Computed values

| Crystal | Space group | Case | Functional | Remark | Result |
|---|---|---|---|---|---|
| Xe–Xe pair (neutral atoms, isolated) | - | lowest electronic state found, relative to the separate atoms | scalar-relativistic r²SCAN | this method missed its lab check on noble gases' repulsion below 80 eV | interatomic potential energy U(r) at r = 1.4 Å 93.33 eV; interatomic potential energy U(r) at r = 1.5 Å 69.11 eV; interatomic potential energy U(r) at r = 1.6 Å 51.95 eV; interatomic potential energy U(r) at r = 1.8 Å 30.19 eV; interatomic potential energy U(r) at r = 2 Å 17.60 eV; interatomic potential energy U(r) at r = 2.2 Å 10.21 eV |
| polar Pca2₁ HfO₂ containing La on 12.5% of cation sites together with compensating O-site vacancies on 3.12% of O sites | - | (001) film at -2% biaxial strain, one quasi-random Hf28La4O62 cell | r²SCAN+rVV10 | the polar phase is strongly distorted | mass per unit volume 10.097 g/cm3; effective IR-active phonon frequency 277 cm-1 |
| bare tungsten(110) | - | reaction Hf(NEtMe)4 → Hf(NEtMe)3* + NEtMe* (Hf(NEtMe)4 = tetrakis(ethylmethylamido)hafnium) at a full inhibitor layer of bis(dimethylamino)dimethylsilane (bound by SiMe2(NMe2)2 → SiC4H12N* + C2H6N*; 1.3 per nm²), 1.48 nm² cell | optB88-vdW//r²SCAN+rVV10 | not checked against measurements; an unconfirmed saddle; the inhibitors move aside, over an unknown barrier; the top may be a constrained point on the way into the layer | transition-state energy referenced to the reactants at infinite separation 1.87 eV; surface reaction barrier starting from the adsorbed state 2.94 eV; shift of the transition-state energy by the inhibitor, inhibited less uninhibited surface, each at its best site 4.55 eV |
| wurtzite GaN with Sc on 41.7% of the cation sites | - | (0001) film at -2% biaxial strain, one quasi-random Ga28Sc20N48 cell | r²SCAN+rVV10 | not checked against measurements | ε_11^S (static, ⊥ c) 10.58; clamped static relative permittivity along the c axis 12.48 |
| H2O adsorbed on bare Si(111), with adatoms and rest atoms (2×2) | - | coverage 0.65 per nm², intact | r²SCAN+rVV10 | this method missed its lab check | adsorption energy, negative when adsorption is favourable -0.36 eV |
| Si(110) surface with all other surface sites capped by H | - | reaction SiHCl3(g) → SiHCl2* + Cl* (dissociative adsorption; SiHCl2 goes to the Ge atom and Cl to the Si atom) at two bonded surface atoms (bare Si and bare Ge), 1.25 nm² cell | HSE06-D3(BJ)//r²SCAN+rVV10 with a ωB97M-V cluster correction | r2SCAN+rVV10 missed its lab check on barriers | barrier height referenced to the adsorbed state 0.33 eV; apparent barrier referenced to separated reactants -0.16 eV; reverse barrier height E_b,rev 2.11 eV; energetic span δE, max(E_j − E_i) with state j after state i 0.33 eV |
| a-In-Ga-O (cation ratio In:Ga = 1:1) | - | Ga atom (bonded to 4 O; 2.75 Å from the defect) at an O vacancy holding one H (charge +1; as H on metal; the missing O was bonded to 1 In and 3 Ga; nearest metals Ga at 1.8 Å, In at 2.0 Å, Ga at 2.5 Å, Ga at 2.7 Å and Ga at 3.0 Å) | r²SCAN | not checked against measurements; a learned potential made the glass; without the cell's charged background, about 0.2 eV higher per unit of positive charge; with the core hole its sign may differ | initial-state Ga 1s core-level shift (CLS) from the mean Ga binding energy in the defect-free film 0.22 eV; initial-state chemical shift of the Ga 1s XPS binding energy from the same atom's defect-free value 0.06 eV |
| gas-phase reaction SnCl(OH)3 → Sn(OH)3 + Cl | - | - | a collision-limit estimate on CCSD(T)//PBE0-D3(BJ) | not checked against measurements | maximum possible log10 k∞ at 200 °C, k∞ in s⁻¹ -23.7; maximum possible log10 k∞ at 300 °C, k∞ in s⁻¹ -16.7; maximum possible log10 k∞ at 400 °C, k∞ in s⁻¹ -11.8 |
| the reaction Mo(PF3)6* → Mo(PF3)5* + PF3* on Si-terminated tetragonal MoSi2(112) | - | - | r²SCAN+rVV10//rev-vdW-DF2 | this method puts whole depositions too far uphill | ΔE of reaction with adsorbates at infinite separation -0.14 eV |
| a-Ga-Zn-O (cation ratio Ga:Zn = 2:1) | - | Zn atom (bonded to 4 O; 3.91 Å from the defect) at an O vacancy holding one H (charge -1; as H on metal; the missing O was bonded to 2 Ga and 1 Zn; nearest metals Ga at 1.4 Å, Zn at 1.5 Å, Ga at 2.1 Å, Zn at 3.1 Å and Ga at 3.3 Å) | HSE06 on r²SCAN geometries | such values missed their lab check; a learned potential made the glass; metals trap two of the electrons, and in HSE06 such forms are almost never as stable as charge +1 | C_Q(⁶⁷Zn) -17.9 MHz |
| a-InGaZnO₄ | - | O atom (bonded to 1 In and 2 Ga; 3.29 Å from the defect) at interstitial H (charge +1; as a hydroxyl; nearest metals Zn at 2.2 Å, Ga at 2.4 Å, In at 2.7 Å, Ga at 2.8 Å and In at 2.9 Å) | LAK on r²SCAN geometries | such values missed their lab check; a learned potential made the glass | oxygen-17 quadrupolar coupling C_Q 4.91 MHz |
| Ti | P63/mmc | in shear on (0001) along [2-1-10], other stresses relaxed | r²SCAN | in r2SCAN the structure is unstable, or nearly so, even before it's strained | change in volume when sheared to 21% strain -0.4 % |
| superlattice built from repeated rutile TiO₂/SnO₂ (100) bilayers | - | 5 and 1 cation planes in turn, stress-free, space group P2/m, the ideal rutile cell's axes | LDA | not checked against measurements; the rutile cell can't hold a distortion that may lower it; functionals disagree on whether it's polar; undoped rutile TiO2 comes out much too soft | polarization estimated from nominal ionic charges 0.0 μC/cm2 |
| single Sn adatom on suspended graphene with a Stone–Wales (55-77) defect | - | - | r²SCAN+rVV10 | this method missed its lab check | depth of the deepest binding site below the free-atom energy (positive if bound) 1.22 eV; energy at the penetration transition state, referenced to the free atom 5.11 eV; energy at the most stable site relative to bulk Sn 2.17 eV; transition-state energy of through-layer migration, bulk tin as reference 8.50 eV; energy at the global minimum site vs. adatom on the pristine sheet -0.76 eV; energy of the penetration transition state referenced to the adatom on the pristine sheet 5.57 eV |
| Zn interstitial in a-SiO₂ | - | mean over cells' lowest sites | DD-PBE0 on r²SCAN geometries | not checked against measurements; a learned potential made the glass | ε(2+/0) − E_v 5.26 eV |
| AlNi | Pm-3m, #221 | F substituting for Ni in an off-center position | PBEsol + defect scattering theory | not checked against measurements | residual resistivity increase per at.% of defects, dilute limit 10.2 μΩ cm per at.% |